DFT results

| Crystal | Space group | Functional | Result | measured |
|---|---|---|---|---|
| Sr2Nb2O7 | P-1 | r²SCAN | static dielectric constant 14.0 | Sr2Nb2O7 (Cmc21): static permittivity 48 (at 10 kHz) |
| CuGa5S8 | C2, No. 5 | HSE | theoretical band-gap energy 2.09 eV | CuGa5S8 (amorphous): band gap 2.0 eV (film, spray-pyrolysed) |
| wurtzite magnesium selenide | P63mc, No. 186 | r²SCAN+rVV10 | E_f -1.46 eV atom⁻¹ | MgSe (rocksalt, Fm-3m): formation enthalpy -272.3 kJ/mol (298 K) |
| As4Ru | C2221, No. 20 | r²SCAN | net magnetic moment μ 0.00 μ_B/atom | - |